{"formula": "tetragonal Pb2BaF5I", "sg": "P4/nmm, no. 129", "xc": "DFT-HSE06", "calculated largest energy gap near the Fermi level [eV]": 3.870, "calculated gap between the highest occupied and lowest unoccupied levels [eV]": 3.870}
{"formula": "Au2AgPd7Sn2", "sg": "Cm", "xc": "MS-PBEl", "calculated energy band gap [eV]": 0.0}
{"formula": "orthorhombic NiZnMg2O4", "sg": "Cmmm, no. 65", "xc": "vdW-DF-cx+U+SOC", "remark": "not the ground state", "total magnetic moment per atom [μ_B/atom]": 0.2}
{"formula": "monoclinic ZrHfSeTe3", "sg": "Cm, no. 8", "xc": "vdW-DF-C09", "near-Fermi-level density of states (DOS, window half-width ≈ 0.2 eV) [states/eV per atom]": 0.199}
{"formula": "trigonal MnNaCs2H6", "sg": "P-3m1, no. 164", "xc": "MACE-MPA-0 (machine-learned potential)", "remark": "without LO-TO splitting", "ω_max(Γ) [cm-1]": 1438}
{"formula": "orthorhombic PdK2S2 (010) surface", "sg": "Cmc21, no. 36", "case": "22.9 Å slab", "xc": "DFT-PBEsol", "E_vac − E_CBM [eV]": 2.9}
{"formula": "InAl3P3As", "sg": "Pmm2", "case": "neutral Al vacancy (site 3 of 3), 32-atom cell", "xc": "DFT-r2SCAN", "remark": "doubtful: the moment doesn't fit the electron count, so bands are partly filled on this k-mesh", "M_tot per cell [Bohr magnetons]": 1.667, "highest spin moment of any atom [Bohr magnetons]": 0.386}
{"formula": "tetragonal SnCuSb2", "sg": "I-42d, no. 122", "case": "neutral copper vacancy (VCu), relative to the pure elements, supercell of 32 atoms", "xc": "PET-OMAD-S (machine-learned potential)", "formation enthalpy [eV]": 0.4}
{"formula": "tetragonal Al3FeSi2", "sg": "I4cm, no. 108", "case": "neutral aluminum vacancy (VAl) (9-fold site), relative to the pure elements, supercell of 24 atoms", "xc": "DFT-PBEsol", "formation enthalpy [eV]": 1.4}
{"formula": "orthorhombic Al5NiCo2Ru2 (010) surface", "sg": "Amm2, no. 38", "case": "6.1 Å slab", "xc": "DFT-HSE06", "remark": "doubtful: it includes the strain energy of another functional's geometry", "γ_surf [J m⁻²]": 2.1}
{"formula": "rhombohedral PdCo3Ti4 (11-20) surface", "sg": "R-3m, no. 166", "case": "6.3 Å slab", "xc": "DFT-r2SCAN", "remark": "doubtful", "near-Fermi-level density of states (DOS, window half-width ≈ 0.2 eV) [states/eV per atom]": 0.670, "spin polarisation in the vicinity of the Fermi level [%]": -1.33, "highest spin moment of any atom [Bohr magnetons]": 1.507}
{"formula": "tetragonal Cd3MgTe4", "sg": "I-42m, no. 121", "case": "neutral interstitial oxygen atom (O(i)), relative to the pure elements, supercell of 40 atoms", "xc": "r²SCAN+D4", "formation enthalpy [eV]": -0.9}
{"formula": "CrNa3O4", "case": "thin (100)-oriented layer, ≈10-Å-thick layer, indices in the ordered crystal's lattice basis", "xc": "DFT-r2SCAN", "calculated energy band gap [eV]": 0.0}
{"formula": "monoclinic AuAgTa16", "sg": "C2/m, no. 12", "xc": "EAM (force field)", "polycrystalline transverse sound velocity [km/s]": 1.957, "Debye temperature (elastic) [K]": 248.9}
{"formula": "hexagonal Rh3MgCa2", "sg": "P63/mmc, no. 194", "xc": "vdW-DF3-opt1", "near-Fermi-level density of states (DOS, window half-width ≈ 0.4 eV) [states/eV per atom]": 0.877}
{"formula": "Ti2FePt", "sg": "P4/mmm", "case": "(110) surface, 4.0 Å film", "xc": "DFT-PBEsol", "γ_surf [J m⁻²]": 2.2}